Calculated properties

a-HfO2 with 6.7 F/nm², etch step *HfF5 + *O + HF(g) + H2O(g) → *HfF5-F + *O-H + H2O(g) (HF splitting its H-F bond over HfF5 and O, with H2O as the proton's relay), at a site where one Hf atom starts bonded to F at 1.89, F at 2.06, F at 2.09, F at 2.15, F at 2.16, O at 1.96 Å, 1.19 nm² cell
functional: transition-state theory on RPBE//r²SCAN+rVV10
remark: not checked against measurements; a barrierless path may exist; a higher saddle may lie on the way; a lower path may exist; one patch of a glass that a learned potential made; one site of one small amorphous model; the products lie above the transition state; the saddle may be that of another motion; the surface is metastable, as it has a lower form
log10 of the kinetic constant in s⁻¹ for the adsorbed molecule passing over the barrier at 25 °C: 0.0
log10 of the kinetic constant in s⁻¹ for the adsorbed molecule passing over the barrier at 250 °C: 5.9
log10 of the kinetic constant in s⁻¹ for the adsorbed molecule passing over the barrier at 600 °C: 9.0